Q: What does B3LYP-D4/C-PCM with no outer waters give for aqueous [Sb(C4H4O6)(OH)4]⁻ (octahedral, singlet, ligand bound by 1 alcohol O and 1 carboxyl O, protonated at alcohol O and carboxyl O; ligand, in any protonation state: L-tartrate)?
A: The bond length from Sb to the ligand's alcohol O is 2.012 angstrom, the length of the bond between Sb and the carboxyl O of the ligand is 2.121 angstrom, the shortest antimony–hydroxide bond length is 1.984 angstrom and the longest Sb–OH bond length is 2.022 angstrom.